We ran r2SCAN on DyAl2Si [Cmcm] and found that its energy liberated by reaction with solid Al is 0.00 eV per Al atom and its first-step mass gain due to Al uptake is 0.0 %.
When cubic cadmium sulfide (110) on kesterite-type Cu2ZnGeTe4 (100), lattice match 2 is calculated with r2SCAN+rVV10 with HSE06 band edges, the valence band offset ΔEv (positive if lower in Cu2ZnGeTe4) is -1.48 eV and the conduction band offset ΔEc (positive if lower in Cu2ZnGeTe4) is 0.236 eV.
When CsScHf3Zr8N16 [P-3m1] is calculated with r2SCAN, the magnetization M is 0.0 Bohr magnetons per atom.
We ran r2SCAN on Fe6Be2H [Fm-3m] and found that its bulk modulus B is 182 GPa.
We ran r2SCAN+rVV10 with HSE06 band edges on fcc copper (111)/cubic cadmium fluoride (111) (remark: this method failed a lab check: a barrier's change between two metals on one substrate) and found that its Schottky barrier Φn is 0.562 eV and its Schottky barrier Φp is 4.66 eV.
We ran r2SCAN+rVV10 with HSE06 band edges on P-31m Li2ZrF6(10-10) on P42/mcm AgTaF6(102) and found that its valence band offset ΔEv (positive if lower in AgTaF6) is -2.74 eV and its conduction band offset ΔEc (positive if lower in AgTaF6) is 1.05 eV.
When orthorhombic AuSn4 (010) on a hexagonal cadmium sulfide (10-10) substrate is calculated with r2SCAN+rVV10 (remark: this method failed a lab check: work of separation), the ideal work of separation is 0.614 J m-2.
When cubic sodium chloride (100) on a tetragonal Sr3Ti2O7 (001) substrate is calculated with r2SCAN+rVV10, the ideal work of separation is 0.906 J m-2, the shortest distance across the interface is 2.41 Å and the interface dipole (ID) is 1.32 eV.
When the GeSn (6.25% Sn)/GaAsSb (50% Sb) heterojunction, pseudomorphic on In0.325Ga0.675As(110) is calculated with HSE06 with spin–orbit coupling, the valence band offset ΔEv (positive if lower in GaAs0.5Sb0.5) is 0.210 eV, the computed Eg(Ge0.9375Sn0.0625) is 0.148 eV and the computed Eg(GaAs0.5Sb0.5) is 0.832 eV.
We ran r2SCAN+rVV10 with HSE06 band edges on rhombohedral nickel titanate (0001) on rhombohedral GST124 (0001) and found that its valence band offset ΔEv (positive if lower in GeSb2Te4) is -1.31 eV and its conduction band offset ΔEc (positive if lower in GeSb2Te4) is 2.63 eV.
When the (10-11) surface of Ta3CoB5 [R32] (no spin) is calculated with r2SCAN, the surface energy γ is 3.3 J m-2.
When hexagonal Nb4AlC3 (0001) on a cubic magnesium sulfide (100) substrate is calculated with r2SCAN+rVV10 (remark: this method failed a lab check: work of separation), the ideal work of separation is 1.63 J m-2.
When F-43m InP(110) on I-42d AgGaSe2(101) is calculated with r2SCAN+rVV10, the ideal work of separation is 0.644 J m-2, the shortest distance across the interface is 2.30 Å and the interface dipole (ID) is -0.326 eV.
When quartz-type aluminum arsenate (0001) on a trigonal gallium phosphate (0001) substrate, lattice match 2 is calculated with r2SCAN+rVV10, the shortest distance across the interface is 1.75 Å.
When cubic lithium telluride (111) on trigonal Sm2O2Se (01-11) is calculated with r2SCAN+rVV10 with HSE06 band edges (remark: 4f levels left out), the valence band offset ΔEv (positive if lower in Sm2O2Se) is 0.630 eV and the conduction band offset ΔEc (positive if lower in Sm2O2Se) is 0.578 eV.
We ran r2SCAN on lead in aluminum at 600 K and found that its ΔG_seg (bulk → GB) is -0.942 eV, its segregation energy at the most favorable site is -1.32 eV and its excess volume per solute atom is 16.9 Å3.